First-principles data

In-Ga-Sn compound InGa₂Sn (#63) | DFT-r2SCAN | average Bader volume per In atom: 24.5 Å³ | average Bader volume per Ga atom: 20.5 Å³ | average Bader volume per Sn atom: 26.5 Å³
C₅H₇NO (#14) | r2SCAN+rVV10 | average Bader volume per C atom: 8.8 Å³ | average Bader volume per H atom: 5.6 Å³ | average Bader volume per O atom: 18.1 Å³ | average Bader volume per N atom: 16.3 Å³